r2SCAN meta-GGA gives CsAg₂F₇ in No. 60 a mass that the first step gives off as F2 of 2.0 %.